| Formula | Case | Functional | Remark | Result |
|---|---|---|---|---|
| α-cristobalite SiO2(101) with 4.9 × 10¹⁴ F atoms per cm² | etch step (*O)3SiF + F(g) → (*O)2SiF2 + *O• (F• breaking the Si-O back bond, from the Si side), 1.63 nm² surface cell | r2SCAN+rVV10 | not checked against measurements | reactant adsorption energy before reaction (negative means binding) -0.39 eV; reaction energy relative to the separated reactants -1.02 eV |
| Si(100)-(2×1) with H-Si-Si-H surface dimers | reaction Si-H* + SiH3(NiPr2) → Si-SiH3* + HNiPr2 (ligand exchange on a hydrogen-ended surface), 1.18 nm² surface cell | ωB97M-V//r2SCAN+rVV10 | not checked against measurements | reactant adsorption energy (negative if bound) -0.55 eV; E_rxn (separated products vs. separated reactants) 0.05 eV; ΔE_rxn from the separated reactants to the adsorbed products, prior to desorption -0.32 eV; desorption energy of the gas-phase product 0.37 eV |
| otherwise H-covered Si(001)-2×1 | reaction Ga(CH3)3(g) → Ga(CH3)2* + CH3* (dissociative adsorption) at the two atoms of one dimer (bare Ge and bare Ge), 2.36 nm² cell | HSE06-D3(BJ)//r2SCAN+rVV10 with a ωB97M-V cluster correction | not checked against measurements | reactant adsorption energy (negative if bound) -0.70 eV; reaction energy from separated reactants to product -2.40 eV |